First-principles data

Calculations on trigonal MnSnTeO6 (space group P321, no. 150) with r2SCAN+U yield a bulk modulus of 152 GPa.